Computed values

| crystal | symmetry | case | theory | workfunction [eV] |
|---|---|---|---|---|
| barium platinum phosphide BaPtP | #198 | (110) surface | r2SCAN | 1.85 |